Calculated properties

compound & space group & case & method & remark & ionisation energy [eV] \\
\hline
NdS2 & P21/c & (100) surface & r2SCAN+rVV10 & 4f levels left out & 5.79 \\
Mg$_2$GaSbN$_4$(010) surface & Pmn2$_1$ & - & DFT (r2SCAN) & - & 4.93 \\
Nb$_2$O$_2$BrF$_5$(001) surface & P$\bar{1}$ & - & r2SCAN+rVV10 & - & 8.30 \\
BaHgO$_2$(112) surface & I4/mcm & - & DFT (r2SCAN) & - & 4.84 \\
lithium tetrabromogallate(011) surface & P2$_1$/c & - & r2SCAN+rVV10 & - & 7.49 \\
Na2BeO2 & P21/c & (011) surface & DFT (r2SCAN) & - & 3.73 \\
In$_{12}$P$_{10}$S$_3$(010) surface & Cc & - & r2SCAN+rVV10 & - & 6.04 \\
CsBI$_4$(001) surface & Pnma & - & DFT (r2SCAN) & - & 6.14 \\
zirconium(IV) oxide(110) surface & Cmcm & - & DFT (r2SCAN) & - & 8.36 \\
diarsenic triselenide(100) surface & P2$_1$/m & - & r2SCAN+D4 & - & 5.27 \\
Sr$_9$La$_6$Al$_6$Re$_4$O$_{35}$(101) surface & Immm & - & DFT (r2SCAN) & - & 2.97 \\
Sr4RuO6 & R-3c & (11-20) surface & DFT (r2SCAN) & - & 2.18 \\
RuSbS(010) surface & P2$_1$/c & - & r2SCAN+rVV10 & - & 4.89 \\
tungstia(11$\bar{2}$0) surface & P6$_3$ & - & DFT (r2SCAN) & - & 8.46 \\
Cs$_2$Se$_2$O$_7$(100) surface & C2/c & - & DFT (r2SCAN) & - & 7.00 \\
Ti$_2$TcO$_6$(001) surface & C2/m & - & DFT (r2SCAN) & - & 6.23 \\
CsZr$_3$F$_{13}$(0001) surface & P$\bar{3}$m1 & - & DFT (r2SCAN) & - & 8.60 \\
yttrium vanadate(100) surface & P4/nbm & - & DFT (r2SCAN) & - & 7.56 \\
Sn2B2O7 & C2/m & (11-1) surface & DFT (r2SCAN) & - & 7.70 \\
CaC2 & C2/m & (010) surface & DFT (r2SCAN) & - & 3.25 \\
ordered Sn$_{0.5}$Ge$_{0.5}$(101) surface & Pmma & - & DFT (r2SCAN) & - & 4.73 \\
Mg$_2$SiSe$_4$(100) surface & I$\bar{4}$ & - & r2SCAN+rVV10 & - & 6.05 \\
diarsenic tritelluride(010) surface & P2$_1$/c & - & r2SCAN+rVV10 & - & 4.86 \\
MgTi$_2$Te$_4$(111) surface & Fd$\bar{3}$m & - & r2SCAN+rVV10 & - & 5.05 \\